Calculated properties

ScAuSi (Pnma) was studied in r2SCAN, where its ε2 at 3 eV excluding the intraband (Drude) term equals 16 and its ε2 at 5 eV excluding the intraband (Drude) term equals 8.8. Within r2SCAN, Ca2GaVO6 (P21/c) is found to have an O 2p orbital occupancy per atom of 5.0 and a VBM-referenced center of mass of the occupied O 2p partial DOS of -2.00 eV. Within r2SCAN, SmPd2Ga2 (I4/mmm) is found to have an elastic stiffness constant C11 of 117 GPa, an elastic stiffness constant C12 of 91.0 GPa, an elastic stiffness constant C13 of 107 GPa, an elastic stiffness constant C33 of 146 GPa, an elastic stiffness constant C44 of 44.7 GPa and an elastic stiffness constant C66 of 18.7 GPa. Within r2SCAN, FeCrN2 (I-42d) is found to have a volume-normalised absorption cross-section of a small spherical particle in water over 400–700 nm of 14 μm²/μm³ and a volume-normalised absorption cross-section of a small spherical particle in water over 700–1350 nm of 8.4 μm²/μm³. Within r2SCAN, Sc2WMn3 (C2/m) is found to have a cell volume per atom of 16.8 Å3/atom. Ti2RuIr (Fm-3m) was studied in r2SCAN, where its ⟨q_Bader⟩(Ti) equals 1.50 e, its ⟨q_Bader⟩(Ru) equals -1.07 e and its ⟨q_Bader⟩(Ir) equals -1.93 e. LiUCl6 (C2) was studied in r²SCAN+rVV10, where its energy above hull (E_hull) equals 10 meV atom⁻¹, its energy of cohesion equals 3.97 eV per atom, its mass per unit volume equals 3.64 g/cc and its SOC-corrected formation energy equals -2.049 eV per atom. Within r2SCAN, Sr2Zn3Ga (Fmmm) is found to have a mean Bader atomic volume of strontium of 20.6 Å3, a mean Bader atomic volume of zinc of 26.3 Å3 and a mean Bader atomic volume of gallium of 30.3 Å3. Within r²SCAN+U, KCo(HCO2)3 (C2/c) is found to have a compression modulus of 30 GPa. Sc4InBiO (Cmcm) was studied in r2SCAN, where its magnetic moment equals 0.24 μ_B/atom. YZn2 (Imma) was studied in r2SCAN, where its Fermi-level DOS projected onto Y 4d orbitals (per eV per Y atom) equals 1.04 and its Fermi-level DOS projected onto Zn 3d orbitals (per eV per Zn atom) equals 0.011. tavorite-type Fe(SO4)(OH) was studied in r²SCAN+U shifted to the HSE06 gap, where its photon energy hν at the 1 per micron onset of direct absorption equals 3.91 eV, its theoretical energy difference ΔE (absorption onset minus band gap) equals 0.11 eV, its photon energy hν at the 10 per micron onset of direct absorption equals 4.05 eV, its direct absorption coefficient at 589 nm equals 0.00 per μm and its ideal solar conversion efficiency of a 0.5 micron thick PV cell without phonon-assisted absorption equals 0.1 %. Y3ScIr4 (P4/mmm) was studied in r2SCAN, where its ε2 at 0.5 eV excluding the intraband (Drude) term equals 80, its ε2 at 0.75 eV excluding the intraband (Drude) term equals 72, its ε2 at 1 eV excluding the intraband (Drude) term equals 44, its ε2 at 1.25 eV excluding the intraband (Drude) term equals 28, its ε2 at 1.5 eV excluding the intraband (Drude) term equals 18 and its ε2 at 2 eV excluding the intraband (Drude) term equals 9.8. AcCuSn (P63/mmc) was studied in r2SCAN, where its electronic density of states N(EF) with SO coupling equals 0.20 per eV per atom. Within r2SCAN, La8AuZn2 (C2/m) is found to have a shortest La–Zn distance of 3.02 angstrom and a shortest La–Au distance of 3.14 angstrom. BaPdAuSn2 (P4/nmm) was studied in r2SCAN, where its mass per unit volume equals 8.90 g/cc.